Computed values

We ran HSE06 + SOC on the In$_{0.3125}$Ga$_{0.6875}$Sb/In$_{0.375}$Al$_{0.625}$As$_{0.5}$Sb$_{0.5}$ heterojunction grown on In$_{0.25}$Al$_{0.75}$Sb(001) and found that its conduction band offset (second layer relative to the first layer) is 0.295 eV, its valence band offset (first layer relative to the second layer) is 0.386 eV, its computed E$_{g}$(first layer) is 0.255 eV and its computed E$_{g}$(second layer) is 0.937 eV.